GGA-PBE gives monoclinic BaCClNS(010) in P21/m (slab thickness = 6.9 Å) a VBM depth below vacuum of 5.25 eV.

GGA-PBE gives tetragonal ordered Zr0.5Ti0.5O2(100) in I-4m2 (slab thickness = 5.9 Å) a surface energy of 0.66 J/m^2.

GGA-PBEsol predicts that orthorhombic Mo3V(010) in Cmmm (slab thickness = 8.8 Å) has a workfunction of 4.68 eV.

PBE+D3 predicts that a two-dimensional structure of rhombohedral indium monoselenide in R3m (1 monolayer) has a VBM depth below vacuum of 5.98 eV.

GGA-PBE predicts that the neutral point defect V_{Si} (site 2 of 3) in monoclinic ordered Ge1.5Si1.5N4 in Pm (28-atom supercell, referenced to the pure elements) has an energy of formation of 11.06 eV.

MACE-MPA-0 (machine-learned potential) gives tetragonal FeMn in P4/mmm an atomic volume of 10.8 A^3/atom.

GGA-PBEsol predicts that B1 zinc oxide has a polycrystalline longitudinal sound velocity of 6.061 km s⁻¹, a polycrystalline shear wave velocity of 3.013 km s⁻¹ and a θ_D from elastic constants of 474.6 K. Experimentally, ZnO (P63mc) has a transverse speed of sound of 3 km/s. Experimentally, ZnO (wurtzite, P63mc) has a Debye temperature of 416 K (calorimetric, low-temperature limit). Experimentally, ZnO (zincite, P63mc) has a longitudinal speed of sound of 6.4 km/s.

PBE+D3(BJ) gives orthorhombic ordered Ge0.25Si0.75O2(010) in Immm (slab thickness = 9.0 Å) an electron affinity χ of 4.77 eV.

PBE+D3(BJ) predicts that Mo2SSe3 in P2/m has a lattice parameter along the a axis of 5.612 Å, a unit cell dimension b of 3.243 Å, a c lattice constant of 12.58 Å, a mass density of 6.687 g cm⁻³, an average distance from each atom to its closest neighbor of 2.461 Å and a lattice angle β of the conventional cell of 90.50 degrees.

GGA-PBEsol predicts that rhombohedral ordered Cd0.5Zn0.5S in R3m has a lattice parameter along the a axis of 3.943 Å and a c lattice constant of 19.56 Å.

r2SCAN meta-GGA predicts that the (010) surface of alumotantite (aluminum tantalate) (slab thickness = 11.3 Å) has a calculated bandgap energy of 3.90 eV.

HSE06+D3(BJ) predicts that a (110) film of ZnS (about 10 Å thick, with Se for the outermost S) has an electron affinity χ of 3.06 eV.